First-principles data

We ran r2SCAN on HfNbAg2Ge4 (space group P4mm) and found that its mean Bader effective charge QB of Hf is 1.54 e, its mean Bader effective charge QB of Nb is 1.07 e, its mean Bader effective charge QB of Ag is -0.17 e and its mean Bader effective charge QB of Ge is -0.57 e. We ran r2SCAN on tetragonal Zn₂In₂Bi (space group #127) and found that its DOS at the Fermi level is 0.36 per eV per atom.